Within DFT-LDA, AlSb (space group F-43m) is found to have a static k value of 13. Experiment gives it a static permittivity of 11.22 (zincblende, low frequency).